Computed values

Nb (space group Im-3m), in tension along [111], other stresses relaxed by r²SCAN (remark: not checked against measurements; in r2SCAN an instability sets in before the peak) → critical engineering strain ε<sub>c</sub> at peak tensile stress 36.4 %
intermetallic CuAl<sub>2</sub> (space group I4/mcm), C16 structure, uniaxial tension along [110], all other stress components relaxed by GGA-PBEsol (remark: not checked against measurements; the functionals may not fail in the same way; in r2SCAN an instability sets in before the peak) → critical engineering strain ε<sub>c</sub> at peak tensile stress 15 %
NaCl (space group Fm-3m), in tension along [110], other stresses relaxed by r²SCAN (remark: not checked against measurements; in r2SCAN an instability sets in before the peak) → critical engineering strain ε<sub>c</sub> at peak tensile stress 30 %
CeO2 (space group Fm-3m), fluorite-type structure, in tension along [100], other stresses relaxed by RPBE (remark: not checked against measurements; in r2SCAN an instability sets in before the peak) → critical engineering strain ε<sub>c</sub> at peak tensile stress 45 %
ZnTe (zinc telluride) (space group F-43m), tensile axis ∥ [100], all other σ<sub>ij</sub> = 0 by GGA-PBEsol (remark: not checked against measurements; in r2SCAN an instability sets in before the peak) → critical engineering strain ε<sub>c</sub> at peak tensile stress 37.5 %